{"compound": "Co3Fe", "space_group": "R-3m, rhombohedral", "method": "DFT-HSE06", "calculated band gap [eV]": 0.00}